Calculated properties

r2SCAN meta-GGA run on Hf3Ru4Fe (space group #123), neutral Vac_Hf (8-fold site), 32 atoms per supercell finished: mean outward shift of the defect site's first shell of neighbours = 0.011 Å, largest shift of a host atom = 0.121 Å
r2SCAN+D3(BJ) run on HfSn2Se6 (space group #164), neutral Vac_Se (site 3 of 3), 36 atoms per supercell finished: mean outward shift of the defect site's first shell of neighbours = 0.023 Å, largest shift of a host atom = 0.623 Å
r2SCAN meta-GGA run on Sc4RuRh2Sn (space group #166), neutral Sc_Ru, 32 atoms per supercell finished: mean outward shift of the defect site's first shell of neighbours = 0.144 Å, largest shift of a host atom = 0.179 Å
r2SCAN meta-GGA run on Ir7In (space group #225), neutral Vac_Ir (next to 12 Ir), 32 atoms per supercell finished: mean outward shift of the defect site's first shell of neighbours = 0.010 Å, largest shift of a host atom = 0.010 Å
r2SCAN meta-GGA run on In2Ga2Al3As7 (space group #8), neutral Ga_Al (site 3 of 3), 56 atoms per supercell finished: mean outward shift of the defect site's first shell of neighbours = 0.004 Å, largest shift of a host atom = 0.004 Å
r2SCAN meta-GGA run on TiNi3Si4 (space group #6), neutral Vac_Si (site 3 of 4), 32 atoms per supercell finished: mean outward shift of the defect site's first shell of neighbours = 0.078 Å, largest shift of a host atom = 0.397 Å
r2SCAN meta-GGA run on Ba5Au2Ga (space group #140), neutral Vac_Ga, 32 atoms per supercell finished: mean outward shift of the defect site's first shell of neighbours = 0.118 Å, largest shift of a host atom = 0.401 Å
r2SCAN meta-GGA run on ScPd4CuGa2 (space group P4/mmm), neutral Pd-on-Sc antisite, 32-atom cell finished: mean outward shift of the defect site's first shell of neighbours = 0.038 Å, largest shift of a host atom = 0.099 Å